Crystal, Space group, Method, Result
CeEuNi2Sn4, Amm2, r2SCAN, number of electrons in occupied 4f states per Eu atom 6.8; mean energy of the filled europium 4f states measured from the Fermi level -0.38 eV; number of electrons in occupied 3d states per Ni atom 8.9; mean energy of the filled nickel 3d states measured from the Fermi level -1.94 eV; number of electrons in occupied 5s states per Sn atom 1.3; mean energy of the filled tin 5s states measured from the Fermi level -7.75 eV
Zr5MnFe4, P4/mmm, r2SCAN, number of electrons in occupied 4d states per Zr atom 3.2; mean energy of the filled zirconium 4d states measured from the Fermi level -2.11 eV; number of electrons in occupied 3d states per Mn atom 5.6; mean energy of the filled manganese 3d states measured from the Fermi level -2.93 eV; number of electrons in occupied 3d states per Fe atom 6.9; mean energy of the filled iron 3d states measured from the Fermi level -1.68 eV
Au14SnGe, Amm2, r2SCAN, number of electrons in occupied 5d states per Au atom 9.7; mean energy of the filled gold 5d states measured from the Fermi level -4.34 eV; number of electrons in occupied 5s states per Sn atom 1.6; mean energy of the filled tin 5s states measured from the Fermi level -7.47 eV; number of electrons in occupied 5p states per Sn atom 2.8; mean energy of the filled tin 5p states measured from the Fermi level -4.57 eV
Ba2Pt9Al16, Immm, r2SCAN, number of electrons in occupied 5p states per Ba atom 5.9; mean energy of the filled barium 5p states measured from the Fermi level -13.07 eV; number of electrons in occupied 5d states per Pt atom 9.0; mean energy of the filled platinum 5d states measured from the Fermi level -4.23 eV; number of electrons in occupied 3p states per Al atom 2.2; mean energy of the filled aluminum 3p states measured from the Fermi level -3.94 eV
AgHfSi2O7, C2, r2SCAN, number of electrons in occupied 4d states per Ag atom 9.4; Ag 4d-band center vs. VBM (occupied states) -2.42 eV; number of electrons in occupied 5d states per Hf atom 1.7; Hf 5d-band center vs. VBM (occupied states) -3.77 eV; number of electrons in occupied 3p states per Si atom 0.9; Si 3p-band center vs. VBM (occupied states) -4.50 eV
YCoGe2, Immm, r2SCAN, number of electrons in occupied 4d states per Y atom 2.2; mean energy of the filled yttrium 4d states measured from the Fermi level -2.79 eV; number of electrons in occupied 3d states per Co atom 8.0; mean energy of the filled cobalt 3d states measured from the Fermi level -1.52 eV; number of electrons in occupied 4s states per Ge atom 1.4; mean energy of the filled germanium 4s states measured from the Fermi level -8.74 eV
KSmP2S6, P21, r2SCAN, number of electrons in occupied 3p states per K atom 6.0; K 3p-band center vs. VBM (occupied states) -12.42 eV; number of electrons in occupied 5d states per Sm atom 1.7; number of electrons in occupied 3p states per P atom 2.9; number of electrons in occupied 3p states per S atom 4.6; S 3p-band center vs. VBM (occupied states) -1.99 eV
HgIn2SnI4, C2/m, r2SCAN+rVV10, number of electrons in occupied 5d states per Hg atom 10; Hg 5d-band center vs. VBM (occupied states) -6.33 eV; number of electrons in occupied 5s states per In atom 1.9; In 5s-band center vs. VBM (occupied states) -3.48 eV; number of electrons in occupied 5p states per In atom 1.2; number of electrons in occupied 5s states per Sn atom 2.0
La2PdPt3Ge4, P-4m2, r2SCAN, number of electrons in occupied 5d states per Pt atom 8.9; mean energy of the filled platinum 5d states measured from the Fermi level -3.97 eV; number of electrons in occupied 4s states per Ge atom 1.4; mean energy of the filled germanium 4s states measured from the Fermi level -9.12 eV; number of electrons in occupied 4p states per Ge atom 2.8; mean energy of the filled germanium 4p states measured from the Fermi level -3.61 eV
C14H20MnN2O14, P-1, r2SCAN+U+rVV10, number of electrons in occupied 2p states per C atom 2.6; C 2p-band center vs. VBM (occupied states) -5.46 eV; number of electrons in occupied 2p states per O atom 4.8; O 2p-band center vs. VBM (occupied states) -4.51 eV
Cs3AsO4, Pnma, r2SCAN, number of electrons in occupied 2p states per O atom 5.1; O 2p-band center vs. VBM (occupied states) -1.38 eV
YCuGa, P-6m2, r2SCAN, number of electrons in occupied 4d states per Y atom 2.1; mean energy of the filled yttrium 4d states measured from the Fermi level -2.32 eV; number of electrons in occupied 3d states per Cu atom 9.7; mean energy of the filled copper 3d states measured from the Fermi level -3.21 eV; number of electrons in occupied 4s states per Ga atom 1.2; mean energy of the filled gallium 4s states measured from the Fermi level -6.49 eV
BaPdP, P21/c, r2SCAN+rVV10, number of electrons in occupied 5p states per Ba atom 6.0; Ba 5p-band center vs. VBM (occupied states) -13.89 eV; number of electrons in occupied 4d states per Pd atom 9.3; Pd 4d-band center vs. VBM (occupied states) -3.69 eV; number of electrons in occupied 3p states per P atom 4.3; P 3p-band center vs. VBM (occupied states) -3.02 eV
Y3Mg3PtCuZn, P-6, r2SCAN, number of electrons in occupied 3d states per Zn atom 9.9; mean energy of the filled zinc 3d states measured from the Fermi level -7.19 eV
Zr2Pd2Ag2InAl, P-4m2, r2SCAN, number of electrons in occupied 4d states per Zr atom 3.1; mean energy of the filled zirconium 4d states measured from the Fermi level -2.37 eV; number of electrons in occupied 4d states per Pd atom 9.2; mean energy of the filled palladium 4d states measured from the Fermi level -3.44 eV; number of electrons in occupied 4d states per Ag atom 9.7; mean energy of the filled silver 4d states measured from the Fermi level -5.62 eV
L21 YPd2In, -, r2SCAN, number of electrons in occupied 5p states per In atom 2.3; mean energy of the filled indium 5p states measured from the Fermi level -2.66 eV
Ba2Ga3Al4Ge, P-4m2, r2SCAN, number of electrons in occupied 5p states per Ba atom 5.9; mean energy of the filled barium 5p states measured from the Fermi level -13.76 eV; number of electrons in occupied 4s states per Ga atom 1.1; mean energy of the filled gallium 4s states measured from the Fermi level -6.58 eV; number of electrons in occupied 4p states per Ga atom 2.5; mean energy of the filled gallium 4p states measured from the Fermi level -2.84 eV
Ca2Zn2Ga3, C2/m, r2SCAN, number of electrons in occupied 3d states per Zn atom 10; mean energy of the filled zinc 3d states measured from the Fermi level -7.42 eV; number of electrons in occupied 4s states per Ga atom 1.3; mean energy of the filled gallium 4s states measured from the Fermi level -6.40 eV; number of electrons in occupied 4p states per Ga atom 3.0; mean energy of the filled gallium 4p states measured from the Fermi level -2.72 eV
LaNiRhSnP, P4/nmm, r2SCAN, number of electrons in occupied 4d states per Rh atom 8.5; mean energy of the filled rhodium 4d states measured from the Fermi level -2.55 eV; number of electrons in occupied 5s states per Sn atom 1.3; mean energy of the filled tin 5s states measured from the Fermi level -8.12 eV; number of electrons in occupied 5p states per Sn atom 2.6; mean energy of the filled tin 5p states measured from the Fermi level -3.67 eV
PbTi2O5, Pmmn, r2SCAN, number of electrons in occupied 2p states per O atom 4.9; O 2p-band center vs. VBM (occupied states) -2.62 eV
Ba4YCuW2O12, P4/mmm, r2SCAN, number of electrons in occupied 5p states per Ba atom 5.9; Ba 5p-band center vs. VBM (occupied states) -13.40 eV; number of electrons in occupied 4d states per Y atom 1.2; Y 4d-band center vs. VBM (occupied states) -5.38 eV; number of electrons in occupied 3d states per Cu atom 9.8; Cu 3d-band center vs. VBM (occupied states) -0.78 eV
K2MnCl6, Fm-3m, r2SCAN+U, number of electrons in occupied 3p states per K atom 6.0; K 3p-band center vs. VBM (occupied states) -11.58 eV; number of electrons in occupied 3d states per Mn atom 5.0; Mn 3d-band center vs. VBM (occupied states) -3.87 eV; number of electrons in occupied 3p states per Cl atom 5.5; Cl 3p-band center vs. VBM (occupied states) -1.60 eV
CrSO4·3H2O, Cc, r2SCAN+U, number of electrons in occupied 2p states per O atom 5.0; O 2p-band center vs. VBM (occupied states) -5.98 eV
CrFe5Ir6, Immm, r2SCAN, number of electrons in occupied 3d states per Cr atom 4.9; mean energy of the filled chromium 3d states measured from the Fermi level -2.57 eV; number of electrons in occupied 3d states per Fe atom 6.4; mean energy of the filled iron 3d states measured from the Fermi level -3.85 eV; number of electrons in occupied 5d states per Ir atom 8.1; mean energy of the filled iridium 5d states measured from the Fermi level -3.42 eV